First-principles data

With r2SCAN+rVV10, we obtain for Ag3Sn(100) deposited on MgGeP2(110) (remark: this method failed a lab check: work of separation) a work of separation per unit area of 1.11 J/m².